Calculated properties

We ran r2SCAN on AuP (Imma) (at 300 K) and found that its Λ_median of heat-carrying phonons is 66 nm, its median speed of heat-carrying phonons is 2.0 km s⁻¹ and its τ_median of heat-conducting phonons is 41 ps. We ran r2SCAN on potassium yttrium polyphosphate (No. 15) (at 300 K) and found that its Λ_median of heat-carrying phonons is 4.7 nm, its median speed of heat-carrying phonons is 2.4 km s⁻¹ and its τ_median of heat-conducting phonons is 2.0 ps. We ran r2SCAN on Ni (Fm-3m) (at 300 K) and found that its Λ_median of heat-carrying phonons is 20 nm, its median speed of heat-carrying phonons is 2.6 km s⁻¹ and its τ_median of heat-conducting phonons is 6.0 ps. We ran r2SCAN on La3BiO3 (C2/m) (at 600 K) and found that its Λ_median of heat-carrying phonons is 13 nm, its median speed of heat-carrying phonons is 2.0 km s⁻¹ and its τ_median of heat-conducting phonons is 6.1 ps. We ran r2SCAN on KTb2CuS4 (No. 63) (at 300 K) and found that its Λ_median of heat-carrying phonons is 34 nm, its median speed of heat-carrying phonons is 2.2 km s⁻¹ and its τ_median of heat-conducting phonons is 16 ps. When double perovskite Ca2AlNbO6 (at 600 K) is calculated with r2SCAN, the Λ_median of heat-carrying phonons is 14 nm, the median speed of heat-carrying phonons is 4.1 km s⁻¹ and the τ_median of heat-conducting phonons is 2.7 ps. When Ba2ScGaSe5 (No. 36) (at 300 K) is calculated with r2SCAN+rVV10, the Λ_median of heat-carrying phonons is 23 nm, the median speed of heat-carrying phonons is 1.7 km s⁻¹ and the τ_median of heat-conducting phonons is 12 ps. When potassium fluoride (No. 225) (at 300 K) is calculated with r2SCAN, the Λ_median of heat-carrying phonons is 12 nm, the median speed of heat-carrying phonons is 2.4 km s⁻¹ and the τ_median of heat-conducting phonons is 4.4 ps. When cesium trichlorochromate(II) (No. 15) (at 300 K) is calculated with r2SCAN+U+rVV10, the Λ_median of heat-carrying phonons is 6.3 nm, the median speed of heat-carrying phonons is 1.8 km s⁻¹ and the τ_median of heat-conducting phonons is 3.6 ps. We ran r2SCAN+U on melilite-type Ba2MnGe2O7 (at 300 K) and found that its Λ_median of heat-carrying phonons is 30 nm, its median speed of heat-carrying phonons is 2.3 km s⁻¹ and its τ_median of heat-conducting phonons is 12 ps. When Mg3ZnO4 (No. 123) (at 600 K) is calculated with r2SCAN, the Λ_median of heat-carrying phonons is 27 nm, the median speed of heat-carrying phonons is 4.9 km s⁻¹ and the τ_median of heat-conducting phonons is 4.3 ps. When ThNI (P4/nmm) (at 300 K) is calculated with r2SCAN+rVV10, the Λ_median of heat-carrying phonons is 32 nm, the median speed of heat-carrying phonons is 2.2 km s⁻¹ and the τ_median of heat-conducting phonons is 17 ps. We ran r2SCAN on SrCuScS3 (No. 63) (at 600 K) and found that its Λ_median of heat-carrying phonons is 6.7 nm, its median speed of heat-carrying phonons is 2.8 km s⁻¹ and its τ_median of heat-conducting phonons is 2.8 ps. When Ba2ZrSnO6 (Fm-3m) (at 300 K) is calculated with r2SCAN, the Λ_median of heat-carrying phonons is 14 nm, the median speed of heat-carrying phonons is 3.3 km s⁻¹ and the τ_median of heat-conducting phonons is 6.1 ps. We ran r2SCAN on Na2Cu2TeO6 (No. 12) (at 300 K) and found that its Λ_median of heat-carrying phonons is 32 nm, its median speed of heat-carrying phonons is 3.1 km s⁻¹ and its τ_median of heat-conducting phonons is 8.2 ps. We ran r2SCAN on IrSiSe (No. 14) (at 600 K) and found that its Λ_median of heat-carrying phonons is 77 nm, its median speed of heat-carrying phonons is 2.8 km s⁻¹ and its τ_median of heat-conducting phonons is 26 ps. We ran r2SCAN on TiAuIn (No. 216) (at 300 K) and found that its Λ_median of heat-carrying phonons is 150 nm, its median speed of heat-carrying phonons is 2.2 km s⁻¹ and its τ_median of heat-conducting phonons is 60 ps. We ran r2SCAN on Ta4N5 (No. 87) (at 600 K) and found that its Λ_median of heat-carrying phonons is 31 nm, its median speed of heat-carrying phonons is 2.9 km s⁻¹ and its τ_median of heat-conducting phonons is 10 ps. We ran r2SCAN+U on Na3Mn2SbO6 (No. 12) (at 600 K) and found that its Λ_median of heat-carrying phonons is 14 nm, its median speed of heat-carrying phonons is 3.5 km s⁻¹ and its τ_median of heat-conducting phonons is 3.7 ps. We ran r2SCAN on Ba2SrIrO6 (No. 12) (at 300 K) and found that its Λ_median of heat-carrying phonons is 2.6 nm, its median speed of heat-carrying phonons is 2.0 km s⁻¹ and its τ_median of heat-conducting phonons is 1.7 ps. When huntite-type yttrium gallium borate (No. 155) (at 600 K) is calculated with r2SCAN, the Λ_median of heat-carrying phonons is 4.6 nm, the median speed of heat-carrying phonons is 3.1 km s⁻¹ and the τ_median of heat-conducting phonons is 1.3 ps. When LiSrAs (No. 62) (at 600 K) is calculated with r2SCAN, the Λ_median of heat-carrying phonons is 7.7 nm, the median speed of heat-carrying phonons is 2.4 km s⁻¹ and the τ_median of heat-conducting phonons is 3.2 ps. We ran r2SCAN on Ca7H12Cl2 (No. 174) (at 600 K) and found that its Λ_median of heat-carrying phonons is 12 nm, its median speed of heat-carrying phonons is 3.6 km s⁻¹ and its τ_median of heat-conducting phonons is 3.2 ps. When parakeldyshite (Na2ZrSi2O7) (P-1) (at 300 K) is calculated with r2SCAN, the Λ_median of heat-carrying phonons is 6.4 nm, the median speed of heat-carrying phonons is 3.1 km s⁻¹ and the τ_median of heat-conducting phonons is 2.0 ps. We ran r2SCAN+U on CaFeF5 (No. 14) (at 300 K) and found that its Λ_median of heat-carrying phonons is 6.1 nm, its median speed of heat-carrying phonons is 2.2 km s⁻¹ and its τ_median of heat-conducting phonons is 2.6 ps. We ran r2SCAN on Sc2WO6 (No. 136) (at 600 K) and found that its Λ_median of heat-carrying phonons is 21 nm, its median speed of heat-carrying phonons is 3.4 km s⁻¹ and its τ_median of heat-conducting phonons is 4.6 ps. We ran r2SCAN on strontium sulphite (No. 11) (at 600 K) and found that its Λ_median of heat-carrying phonons is 4.3 nm, its median speed of heat-carrying phonons is 2.7 km s⁻¹ and its τ_median of heat-conducting phonons is 1.4 ps. When PrMnGeO5 (No. 2) (at 600 K) is calculated with r2SCAN+U, the Λ_median of heat-carrying phonons is 17 nm, the median speed of heat-carrying phonons is 3.0 km s⁻¹ and the τ_median of heat-conducting phonons is 5.3 ps. When Be2C (Fm-3m) (at 300 K) is calculated with r2SCAN, the Λ_median of heat-carrying phonons is 61 nm, the median speed of heat-carrying phonons is 8.6 km s⁻¹ and the τ_median of heat-conducting phonons is 6.8 ps. When Ca4MgSi2N6 (No. 70) (at 600 K) is calculated with r2SCAN, the Λ_median of heat-carrying phonons is 2.0 nm, the median speed of heat-carrying phonons is 3.3 km s⁻¹ and the τ_median of heat-conducting phonons is 0.60 ps. When MnAlSi (No. 62) (at 600 K) is calculated with r2SCAN, the Λ_median of heat-carrying phonons is 12 nm, the median speed of heat-carrying phonons is 4.5 km s⁻¹ and the τ_median of heat-conducting phonons is 2.6 ps. When Cd4SeS3 (No. 31) (at 300 K) is calculated with r2SCAN+rVV10, the Λ_median of heat-carrying phonons is 160 nm, the median speed of heat-carrying phonons is 1.7 km s⁻¹ and the τ_median of heat-conducting phonons is 92 ps.